Calculated properties

an adlayer of CN on Al/Cu-terminated θ-CuAl2(101), 1.41 nm² cell by RPBE//rev-vdW-DF2 (remark: not checked against measurements; the surface itself rearranges; at best metastable in rev-vdW-DF2) => adlayer energy of formation normalized per adsorbate, 5.7 adsorbates per nm², reference gases CH4, NH3 and H2 2.76 eV
an adlayer of acac on Al/Cu-terminated η2-CuAl(001) (axes b < c < a), 1.48 nm² cell, acac: acetylacetonate by RPBE//rev-vdW-DF2 (remark: not checked against measurements; may be far too high, as forms that rebuild the surface were set aside) => adlayer energy of formation normalized per adsorbate, 4.7 adsorbates per nm², reference gases CH4, H2O and H2 6.61 eV
CN-covered Al/Ru-terminated RuAl(110), 1.01 nm² cell by RPBE//rev-vdW-DF2 (remark: not checked against measurements; at best metastable in rev-vdW-DF2; a forced packing, past saturation) => adlayer energy of formation normalized per adsorbate, 13.8 adsorbates per nm², reference gases CH4, NH3 and H2 4.01 eV
MeCp/Ir(100) adlayer, 1.19 nm² cell by RPBE//rev-vdW-DF2 (remark: not checked against measurements; a forced packing, past saturation) => average formation energy per adsorbate with respect to CH4 and H2 gases, 4.2 adsorbates/nm² 7.41 eV
CHC adlayer on the Al-terminated Ni2Al3(10-11) surface, 1.21 nm² cell by r2SCAN+rVV10//rev-vdW-DF2 (remark: not checked against measurements) => average formation energy per adsorbate with respect to CH4 and H2 gases, 0.8 adsorbates/nm² 2.93 eV, average formation energy per adsorbate with respect to CH4 and H2 gases, 1.7 adsorbates/nm² 2.95 eV, average formation energy per adsorbate with respect to CH4 and H2 gases, 3.3 adsorbates/nm² 3.11 eV, average formation energy per adsorbate with respect to CH4 and H2 gases, 4.1 adsorbates/nm² 3.15 eV, average formation energy per adsorbate with respect to CH4 and H2 gases, 5.8 adsorbates/nm² 3.47 eV, average formation energy per adsorbate with respect to CH4 and H2 gases, 6.6 adsorbates/nm² 3.58 eV